DFT results

formula; case; theory; remark; vacancy creation energy referred to O2 at 0 K, with no correction [eV]
Ir(111)/Pca2_1-Hf0.5Zr0.5O2(111)/Ir(111) junction in short circuit; 6 cation planes thick, ordered alloy, fcc Ir strained to fit the film, abrupt single-domain model, polarization counted from cubic fluorite, polarized from bottom to top, with one O vacancy just above cation plane 1 from the bottom (by its place in the cubic fluorite), on a site that is fourfold in the bulk, one per 45 Å², neutral cell; PBEsol with a finer k-mesh on r2SCAN+rVV10 geometries; "not checked against measurements; includes a local reversal of the film's polarization"; 3.67
short-circuited CoAl(110)/Hf0.5Zr0.5O2(001)/CoAl(110) capacitor with a ferroelectric Pca2_1 film; 8 cation planes thick, ordered alloy, CsCl-type CoAl strained to fit the film, abrupt single-domain model, polarization counted from cubic fluorite, polarized from bottom to top, with one O vacancy in the outermost layer at the bottom interface, one per 79 Å², neutral cell; PBEsol with a finer k-mesh on r2SCAN+rVV10 geometries; "not checked against measurements; the electrode is strained by up to 6.9%"; 3.87